| crystal | symmetry | system | functional | result |
|---|---|---|---|---|
| BaScIn2O6 | R-3, no. 148 | - | MACE-MPA-0 (machine-learned potential) | shear modulus (VRH average) 32.86 GPa; E_VRH 87.01 GPa; elastic tensor component C11 152.8 GPa; elastic tensor component C12 68.97 GPa; elastic tensor component C13 42.96 GPa; elastic tensor component C33 132.3 GPa |
| HgZn5S5Se | P3m1, no. 156 | -2.4% axial strain in the [0001] direction | DFT-HSE06 | theoretical bandgap energy 2.2 eV |
| Co4PtSi5 | P4/m, no. 83 | - | DFT-PBEsol | formation energy from the elements -0.5 eV per atom |
| As2SSe2 | C2/m, no. 12 | under 1 GPa | r2SCAN+D3(BJ) | electron effective mass 0.16 m₀ |